DFT results

crystal  symmetry  system  theory  remark  result
surface-hydroxylated m-HfO₂(1̄11) (2.3 OH_t and 2.3 OH_br per nm²)  -  Zr atom (bonded to 4 Cl, and to 2 O of the surface) of intact adsorbed ZrCl4, surface concentration Γ = 0.76 nm⁻²  HSE06 ΔSCF on r²SCAN+rVV10 geometries  its lab check passed, but had no case like this; its calibration, in a metal, may not carry over; at best metastable, as a reacted form is lower; a bond of the surface opens; less sure for a transition metal in a compound  binding energy Eb of the zirconium 3d5/2 level with respect to the vacuum level of the surface without adsorbates (calibrated to one measured line) 187.43 eV
Si-doped antipolar orthorhombic Pbca ZrO₂ with 6.25% of the cation sites occupied by Si  -  coherent with the (001) plane of the polar phase at -2% biaxial strain, in its own most stable orientation, one SQS supercell (Zr₃₀Si₂O₆₄)  r²SCAN+rVV10  -  volume per cation 32.89 Å^3; average biaxial film stress σf (compressive negative) -3.7 GPa
reaction in water of the OH⁻ anion with the silicon nitride model compound Si(NH₂)₂(OH)-NHSiH₃ to break the Si–N bond  -  1 further explicit water, etchant at 1 mol/L, associative path  r²SCAN-D4/SMD//B3LYP-D4  this method missed its lab check; the change with temperature is unreliable; with so few waters the separated reactants lie too high, so the etchant seems too reactive; ωB97M-V's Si-N barriers are far below those from measured etch rates  log10 of the per-bond transition state theory rate in s⁻¹ at 80 °C in 1 M etchant 4.9
Mo(100) with one Mo atom 4.6 Å below the surface replaced by Cl  -  -  rev-vdW-DF2  this method missed its lab check on pure metals  substitution energy of Cl for Mo (Cl referenced to gas-phase HCl minus ½ H₂, Mo to solid Mo) 3.95 eV
bond-breaking step that turns adsorbed PF₃ into adsorbed PF₂ plus fluorine adatom on Co/Si-terminated CoSi(100)  -  -  RPBE//rev-vdW-DF2  -  activation energy from the adsorbed reactant 0.91 eV; apparent activation barrier, referenced to the gas-phase reactant -0.39 eV
amorphous SiO₂ film surface with an areal OH density of 4.1/nm²  -  reaction [C2H3O2]* + HfCpCl3 → Cl* + [C2H3O2]Hf(C5H5)Cl2 (HfCpCl3 = trichloro(cyclopentadienyl)hafnium) at a full inhibitor layer of acetic acid (bound by AcOH + OH* → C2H3O2* + H2O; 3.4 per nm²), lateral cell area 1.45 nm², under 10 Pa of gas  transition-state theory on ωB97M-V//r²SCAN+rVV10  not checked against measurements; one patch of a glass that a learned potential made; the slab has a lower form; with estimated vibrations  Arrhenius-form activation energy for release of the gaseous product from the surface at 250 °C 1.11 eV; log10 k in s⁻¹ for the product desorption step at 250 °C 9.2
clean Co(0001)  -  ordered monolayer of the alkyne C10H18 (R-C≡CH → RCC* + ½ H2, R = octyl), molecules packed at 5.44 per nm², 2 to a cell  rev-vdW-DF2  this kind of calculation missed its lab check; such changes were mostly too negative  ΔWF upon coating -1.47 eV
O₂ molecule at an interstitial site in amorphous InGaZnO with an In:Ga:Zn ratio of 10:1:1  -  cavity-adjacent position occupied in the 0 charge state by spin-triplet O₂, both O atoms uncoordinated by metal  HISS  a learned potential made the glass; not checked against measurements, and a related check on crystals missed; one site in one model; includes a lasting rearrangement of the glass  charge-state transition level (0/2-) under the CBM 0.64 eV; charge-state transition level (1-/2-) under the CBM 0.48 eV
polar orthorhombic (Pca21) HfO2 with Ce on 12.5% of the cation sites, with the dopants filling adjacent cation planes in turn, normal to the polar phase's a axis  -  stress-free, Hf28Ce4O64 cell  r²SCAN+rVV10  -  average clamped static dielectric constant 23.4; εa at fixed strain (static, long axis) 20.6; static dielectric tensor component ε22 at constant strain 24.9; static dielectric tensor component ε33 at fixed strain, with 3 along the polar axis c 24.8
hydrogen-passivated Si₀.₅Ge₀.₅(100)-(2×1) surface with a single H on every dimer atom  -  reaction Si-H* + Ge2H6 → Si-GeH2(GeH3)* + H2, lateral cell area 1.22 nm², under 10 Pa of gas  transition-state theory on optB88-vdW//r²SCAN+rVV10  r2SCAN+rVV10 missed its lab check on sticking probabilities; one random arrangement of the alloy; with estimated vibrations  base-10 logarithm of the per-site net rate in s⁻¹ at 150 °C, assuming no competing reactions -17.8; base-10 logarithm of the per-site net rate in s⁻¹ at 250 °C, assuming no competing reactions -14.2; base-10 logarithm of the per-site net rate in s⁻¹ at 350 °C, assuming no competing reactions -11.8; base-10 logarithm of the per-site net rate in s⁻¹ at 450 °C, assuming no competing reactions -10.0
a-InGaZnO₄ surface with an areal OH density of 6.9 × 10¹⁴ cm⁻²  -  reaction O-H* + InCl3 → O-InCl2* + HCl (first ligand exchange), 1.16 nm² supercell  transition-state theory on HSE06-D3(BJ)//r²SCAN+rVV10  r2SCAN+rVV10 missed its lab check on barriers; a lower path may exist; one patch of a glass that a learned potential made; the products lie above the transition state  log10 of the rate constant (s⁻¹) for reaction from the adsorbed state at 100 °C -3.0; log10 of the rate constant (s⁻¹) for reaction from the adsorbed state at 200 °C 0.4; log10 of the rate constant (s⁻¹) for reaction from the adsorbed state at 300 °C 2.7; log10 of the rate constant (s⁻¹) for reaction from the adsorbed state at 400 °C 4.3
HfBr₄ adsorbed at the bare (111) facet of Cu₂O  -  molecular adsorbate, areal density 0.81 nm⁻²  RPBE-D3//r²SCAN+rVV10  not checked against measurements; partly dissociated, with a bond stretched by over 18%; the gap nearly closes, so it's sensitive to the cell and method; the surface is metastable, as it has a lower form; a bond of the surface opens  adsorbate binding energy Eb (more negative = stronger binding) -4.04 eV
(Ga, Nb) co-doped monoclinic Hf₀.₅Zr₀.₅O₂ (P21/c) with 12.5% Ga and 12.5% Nb on the cation sites  -  zero stress, one Hf₁₂Zr₁₂Ga₄Nb₄O₆₄ special quasirandom structure (SQS)  r²SCAN+rVV10  -  ⟨Z*⟩ of Ga 3.62 e; ⟨Z*⟩ of Hf 5.24 e; ⟨Z*⟩ of Zr 5.29 e; ⟨Z*⟩ of Nb 6.15 e; ⟨Z*⟩ of O -2.58 e
gaseous ReO2Me  -  name: methyldioxorhenium  PBE0-D3(BJ)//ωB97X-D3(BJ)  not checked against measurements  adiabatic ionisation potential (AIP) 8.84 eV; VEA 1.46 eV; adiabatic electron affinity (EA_a) 2.08 eV; vertical detachment energy of the anion 2.28 eV
a-Si₃N₄ with 4.3 NH₂/nm² and 4.3 NH/nm²  -  tetrakis(ethylmethylamido)hafnium adsorbed on a full inhibitor layer of acetic acid (bound by AcOH + NH2* → C2H3O2* + NH3; 4.3 per nm²), 1.16 nm² supercell  transition-state theory on optB88-vdW//r²SCAN+rVV10  not checked against measurements; crowded by its periodic images; one patch of a glass that a learned potential made; the slab has a lower form; with estimated vibrations  Arrhenius activation energy of molecular desorption at 250 °C 1.18 eV; 150 °C rate constant for desorption as the intact molecule, as log10(k/s⁻¹) 6.4; 250 °C rate constant for desorption as the intact molecule, as log10(k/s⁻¹) 9.1; 350 °C rate constant for desorption as the intact molecule, as log10(k/s⁻¹) 10.9
the reaction Al(CH3CH(CH2)CH3)2(acac)* → Al(CH3CH(CH2)CH3)(acac)* + CH3CH(CH2)CH3* on Al/Rh-terminated RhAl(110)  -  acac: acetylacetonate  harmonic transition-state theory on optB88-vdW//rev-vdW-DF2  the same calculation in rev-vdW-DF2 missed its lab check on barriers; only an estimate, as no saddle converged  log10 of the forward rate constant in s⁻¹ at 200 °C 7.6; log10 of the forward rate constant in s⁻¹ at 300 °C 8.4; log10 of the forward rate constant in s⁻¹ at 400 °C 9.0; log10 of the reverse reaction rate per site in s⁻¹ at unit coverages and 300 °C 4.3; base-10 logarithm of the reactive sticking coefficient at 300 °C 0.0
Si(100)-(2×1), with one H on each dimer atom, carrying the product of Si-H* + MoCl5 → Si-MoCl4* + HCl  -  H2 adsorbed, lateral cell area 1.18 nm², under 10 Pa of gas  transition-state theory on HSE06-D3(BJ)//r²SCAN+rVV10  not checked against measurements  log10(θ) at adsorption-desorption equilibrium for the intact molecule, 250 °C, reactions ignored -7.0
gas-phase ion-pair formation e⁻ + n-Si4H10 → SiH3SiH2SiH2SiH2⁺ (rearranged) + H⁻ + e⁻  -  parent molecule: tetrasilane  PBE0-D3(BJ)//ωB97X-D3(BJ)  not checked against measurements  thermochemical reaction threshold ΔE(0 K) 9.44 eV
HBr_ads → Br_ads + H_ads on Al₃Ti(110), Al-terminated  -  -  r²SCAN+rVV10//rev-vdW-DF2  the same calculation in rev-vdW-DF2 missed its lab check  activation energy from the adsorbed reactant 0.08 eV; apparent activation barrier, referenced to the gas-phase reactant -0.19 eV
β-Ga2O3  C2/m  Mg on Ga's site, on the Ga site with 6 O neighbours at a mean 2.00 Å, net spin 1 μB at charge 0 and 0 μB at charge -1  HSE06  the carrier changes its orbital on the way; this level is far from its measurements; such barriers missed their lab check, and real ones can be far lower  classical barrier to electron trapping by the defect in charge state 0, from configuration-coordinate curves 0.74 eV
4H-SiC  P63mc  Co on C's site, 4H polytype, quasi-cubic (k) C site, charge +1, Co relaxed off the site, like an interstitial beside a vacancy, no free-carrier scattering, 1e20 defects/cm³, averaged over directions  PBEsol (partly with r²SCAN force constants) + T-matrix and Boltzmann transport  the same calculation in r2SCAN missed its lab check on dopants that give free carriers; the defect's scattering is probably a little low; from a small supercell, whose images affect the defect strongly; rough, as a distortion around the defect is nearly unstable  κL reduction at 300 K 72 %; increase in thermal resistivity at 300 K 6.1 m K/kW
the reaction IrH(PF3)4(g) + 2 SiH3Cl(g) → IrSi(s) + 4 PF3(g) + SiCl2(g) + 7/2 H2(g)  -  -  rev-vdW-DF2  this method missed its lab check, putting depositions too far uphill  ΔE_elec of reaction 1.79 eV; reaction free energy at 200 °C with each gas at 1 bar -2.33 eV; reaction free energy at 300 °C with each gas at 1 bar -3.10 eV; reaction free energy at 400 °C with each gas at 1 bar -3.86 eV
the second intermediate in the aqueous cleavage of the Si-N bond of Si(NH2)3-N(SiH3)2 (a cluster model of silicon nitride) by acetic acid  -  3 further explicit waters, etchant at 1 mol/L, associative path; at this point: adduct  ωB97M-V/SMD//B3LYP-D4  -  bond order (Wiberg) of the Si–N linkage to the departing fragment 0.67; net atomic charge of the silicon centre from intrinsic atomic orbitals 1.73 e; IAO charge q(N) of the leaving atom -1.34 e; Wiberg bond order of the new Si–O bond 0.77
w-Al₀.₆₇Sc₀.₃₃N:Y with Y at 12.5% of cation sites  -  zero stress, one Al₂₆Sc₁₆Y₆N₄₈ special quasirandom structure (SQS)  r²SCAN+rVV10  -  longitudinal acoustic velocity along c (open circuit) 8.08 km s⁻¹
gas-phase reaction Zr(N(CH3)2)3Cp → Zr(N(CH3)2)2(CH3N)Cp + CH3  -  -  a collision-limit estimate on PBE0-D3(BJ) with Lindemann falloff  not checked against measurements  lg(k_upper / s⁻¹) at 300 °C, 100 Pa of N₂ -10.2
hydroxylated m-ZrO₂(1̄11) with 4.5 bridging OH/nm²  -  tetrakis(dimethylamido)hafnium adsorbed on a full inhibitor layer of trimethoxy(propyl)silane (bound by Si(nPr)(OMe)3 + H* → SiC5H13O2* + CH4O; 2.3 per nm²), lateral cell area 1.33 nm², under 10 Pa of gas  transition-state theory on rev-vdW-DF2//r²SCAN+rVV10  not checked against measurements; with estimated vibrations  log10(θ) at adsorption-desorption equilibrium for the intact molecule, 250 °C, reactions ignored -11.0
TiCl₄ on hydroxylated hexagonal La₂O₃(0001) at 10.0 OH nm⁻²  -  molecular adsorbate, areal density 0.83 nm⁻²  RPA@PBEsol//r²SCAN+rVV10  not checked against measurements; one of several forms of this termination; the surface is metastable, as it has a lower form; a bond of the surface opens  adsorbate binding energy Eb (more negative = stronger binding) -3.31 eV
the gas-phase ligand exchange SnCl2 + Si2H6 → SnHCl + SiH3SiH2Cl  -  -  ωB97M-V//ωB97X-D3(BJ)  not checked against measurements  enthalpic barrier at 298 K from infinitely separated reactants along the singlet reaction path 72.9 kJ/mol
bare W(110)  -  reaction [C5H7O2]* + Ru(EtCp)2 → EtCp* + [C5H7O2]Ru(EtCp)* (Ru(EtCp)2 = bis(ethylcyclopentadienyl)ruthenium) at a full inhibitor layer of acetylacetone (enol) (bound by Hacac → C5H7O2* + ½ H2; 2.7 per nm²), 1.48 nm² cell, gas at 10 Pa  transition-state theory on r²SCAN+rVV10  not checked against measurements; from a constrained structure, not a true saddle; with estimated vibrations  log10 of the pre-exponential factor for the reaction from the adsorbed state in s⁻¹ at 250 °C 12.6; lg(k/s⁻¹) for the reaction starting from the adsorbed state, 250 °C -37.8
model 2 of the SiO₂/Si(110) interface  -  Si dangling bond (backed by three Si, a centre of the Pb family) near the interface, EF at VBM(Si), relative to H₂ molecules, site 1.2 Å into Si from interface 1  HISS  one site in one model; not checked against measurements  E_f from the H-passivated site, q = +1 1.01 eV; E_f from the H-passivated site, q = 0 1.16 eV; E_f from the H-passivated site, q = -1 2.47 eV
isolated Na⁰–Pb⁰ atom pair  -  lowest electronic state found, head-on collision, vs. center-of-mass energy  scalar-relativistic CCSD(T)  not checked against measurements; lacks spin-orbit coupling, which matters here  distance of closest approach at 1 eV 2.101 angstrom; distance of closest approach at 3 eV 1.912 angstrom; distance of closest approach at 10 eV 1.616 angstrom; distance of closest approach at 30 eV 1.329 angstrom; distance of closest approach at 100 eV 1.043 angstrom
polar orthorhombic HfO₂ with Sn substituting for 6.25% of the cations  -  (111) film, in-plane biaxial strain -2%, a single quasi-random Hf₃₀Sn₂O₆₄ configuration  r²SCAN+rVV10  -  density ρ 10.626 g cm⁻³; effective polar phonon frequency 326 cm⁻¹